Computed values

formula, case, functional, remark, quadrupole coupling C_Q of ¹⁷O [MHz], field-gradient asymmetry η
low-density a-InGaZnO4 model with ρ = 5.53 g·cm⁻³, "O atom (neighbours Zn at 1.94 Å (which has 3 O), In at 2.07 Å (6 O), In at 2.10 Å (5 O); 2.61 Å from the defect) at interstitial H (charge -1; as H on metal; nearest metals Zn at 1.8 Å, In at 1.9 Å, Zn at 2.5 Å, Ga at 2.8 Å and In at 3.1 Å)", r2SCAN, such values missed their lab check; a learned potential made the glass; usually not the lowest form at this charge, 4.54, 0.21